Calculated properties

According to r2SCAN, MgZr(BO3)2 in R-3 has an E_form of -3.04 eV atom⁻¹.